Computed values

Crystal & System & Theory & Remark & Bader charge of the reacting Ga atom at the transition state [e] \\
\hline
bare GaAs(110) & etch step (*As)2(*AsH)GaBr → the surface without it + GaBr(g) (GaBr leaving; once the site has reacted with 1 HBr), 1.35 nm² cell & r²SCAN+rVV10 & a structure isn't fully relaxed; it's only for a move to another site; the saddle may be that of another motion; charges from the smooth valence density & 0.70 \\